First-principles data

Task: estimate the r²SCAN result for Ca3Cu2Al2O5S2 [I4/mmm].
Answer: net magnetization 0.00 μB/atom

Task: estimate the r2SCAN+rVV10 result for Cs3TaO4 [P213].
Answer: net magnetization 0.00 μB/atom

Task: estimate the r²SCAN result for Ni3Be [I4/mmm].
Answer: net magnetization 0.39 μB/atom

Q: What does r²SCAN give for MnAu3Pb2Sn2 [P-3m1]?
A: The net magnetization is 0.50 μB/atom.

Task: estimate the r²SCAN result for V4CrRu6Te [I4/mmm] (remark: the magnetic order is undecided).
Answer: net magnetization 0.00 μB/atom

Task: estimate the HSE result for antimony pentoxide (Sb2O5) [C2221].
Answer: net magnetization 0.00 μB/atom

Q: What does r²SCAN give for BaAu2SnSe4 [I222]?
A: The net magnetization is 0.00 μB/atom.

Task: estimate the r²SCAN result for TaW3Ir4 [Pmm2].
Answer: net magnetization 0.00 μB/atom

Q: What does r²SCAN give for Zr6Al2N [Fm-3m] (remark: the magnetic order is undecided)?
A: The net magnetization is 0.10 μB/atom.

Q: What does HSE06+D3 give for CsBaSb [P4/nmm]?
A: The net magnetization is 0.00 μB/atom.

Task: estimate the r2SCAN+rVV10 result for K2PtTe2 [Immm].
Answer: net magnetization 0.00 μB/atom

Q: What does r²SCAN give for Co7Al22O40 [C2] (remark: the magnetic order is undecided)?
A: The net magnetization is 0.04 μB/atom.

Task: estimate the r²SCAN result for pyrite iridium ditelluride.
Answer: net magnetization 0.00 μB/atom

Task: estimate the r2SCAN+rVV10 result for Rb2BiInS4 [P2/c].
Answer: net magnetization 0.00 μB/atom

Q: What does r²SCAN give for Y2Zr3C2N3 [I4/mmm]?
A: The net magnetization is 0.00 μB/atom.

Task: estimate the r²SCAN result for Mo3N4 [R-3m].
Answer: net magnetization 0.00 μB/atom

Q: What does r2SCAN+rVV10 give for CsHf2Zr2N5 [P-3m1]?
A: The net magnetization is 0.00 μB/atom.

Q: What does r²SCAN give for Zn11VO12 [R3] (remark: the magnetic order is undecided)?
A: The net magnetization is 0.09 μB/atom.

Q: What does r²SCAN give for NaZr8TaC8Sb2 [P3m1]?
A: The net magnetization is 0.00 μB/atom.

Q: What does r²SCAN give for cobalt diselenide (CoSe2) [Pbcn]?
A: The net magnetization is 0.33 μB/atom.

Task: estimate the SCAN result for anti-CdI2-type silver subfluoride.
Answer: net magnetization 0.00 μB/atom

Task: estimate the r2SCAN+rVV10 result for TmBiS3 [P213] (remark: 4f moments left out).
Answer: net magnetization 0.00 μB/atom

Q: What does r²SCAN give for Pd5PtSnSi2 [P212121]?
A: The net magnetization is 0.00 μB/atom.

Q: What does r²SCAN give for Ni9CdInSnN3 [Amm2]?
A: The net magnetization is 0.00 μB/atom.

Task: estimate the r²SCAN result for Mg5Ti2Nb2C3O6 [P-3m1].
Answer: net magnetization 0.00 μB/atom

Task: estimate the r2SCAN+rVV10 result for CuNi2Te2 [Pmm2].
Answer: net magnetization 0.00 μB/atom

Task: estimate the r²SCAN result for AlTiNbO6 [I4].
Answer: net magnetization 0.00 μB/atom

Task: estimate the r2SCAN+rVV10 result for K2Ag [P-3m1].
Answer: net magnetization 0.00 μB/atom

Task: estimate the GGA-PBEsol result for Cs3Y4Cu6O4I13 [Pmma].
Answer: net magnetization 0.00 μB/atom

Q: What does r²SCAN give for RbKSi4O9 [R3]?
A: The net magnetization is 0.00 μB/atom.

Task: estimate the r²SCAN result for NiAs-type NbS [P63/mmc].
Answer: net magnetization 0.00 μB/atom

Q: What does r2SCAN+rVV10 give for palladium disulfide (PdS2) [P-1]?
A: The net magnetization is 0.00 μB/atom.